## Fe3BaO4 (Cmmm, no. 65)
EV93 results
DOS within ~0.2 eV of EF: 0.384 states/eV per atom
spin polarization near EF: -82.53 %
max. atomic spin moment ms: 3.111 μB

## MoK3Te4 (I-43m, no. 217)
vdW-DF-cx results
DOS within ~0.2 eV of EF: 0.532 states/eV per atom
spin polarization near EF: 65.51 %
max. atomic spin moment ms: 0.729 μB